First-principles data

B4P2BiSb (space group P-4m2, #115) was studied in r2SCAN, where its ΔHf equals 0.2 eV atom⁻¹.
Hf2ZrAlC4 (space group Pmmm, #47) was studied in HSE06 (remark: doubtful: it includes the strain energy of another functional's geometry), where its ΔHf equals -0.5 eV atom⁻¹.
Within PBEsol, ScNi4In (space group F-43m, #216) is found to have a ΔHf of -0.4 eV atom⁻¹.
Within N12, Cd4S3Te (space group Cm) is found to have a ΔHf of -0.5 eV atom⁻¹.
Within PBEsol, Si2SSe3 (space group C2, #5) is found to have a ΔHf of -0.5 eV atom⁻¹.
Zr2HfNbSe8 (space group C2/m, #12) was studied in MS-B86bl (remark: doubtful: it includes the strain energy of another functional's geometry), where its ΔHf equals -1.2 eV atom⁻¹.
Within LDA, CaAg2In (space group P4/mmm) is found to have a ΔHf of -0.2 eV atom⁻¹.
V2SiMoC4 (space group P3m1, #156) was studied in LDA (remark: doubtful: it includes the strain energy of another functional's geometry), where its ΔHf equals 0.2 eV atom⁻¹.
Within MACE-MPA-0 (machine-learned potential), Mo3Mn3Ir3Si2Ge (space group Imm2, #44) is found to have a ΔHf of -0.3 eV atom⁻¹.
PtCu2Al (space group P4/mmm, #123) was studied in BLYP, where its ΔHf equals -0.5 eV atom⁻¹.
BaAgSn (space group P-6m2, #187) was studied in LDA, where its ΔHf equals -0.5 eV atom⁻¹.
Within r2SCAN, Cs2FCl (space group R-3m) is found to have a ΔHf of -2.5 eV atom⁻¹.
Ca4SnGeP4 (space group Cm, #8) was studied in r2SCAN, where its ΔHf equals -0.9 eV atom⁻¹.
Cu2HgCl2Br2 (space group C2, #5) was studied in LDA (remark: doubtful: it includes the strain energy of another functional's geometry), where its ΔHf equals -0.6 eV atom⁻¹.
Within r2SCAN, BaAuO2 (space group C2/m, #12) is found to have a ΔHf of -1.7 eV atom⁻¹.
Sn3CuO4 (space group Amm2, #38) was studied in HSE06 (remark: doubtful: it includes the strain energy of another functional's geometry), where its ΔHf equals -1.0 eV atom⁻¹.